GGA-PBEsol predicts that CaIn2LaPt4(11-20) (P-6m2, #187) (4.6 Å thick layer) has a DOS within ~0.2 eV of EF of 0.526 states/eV per atom.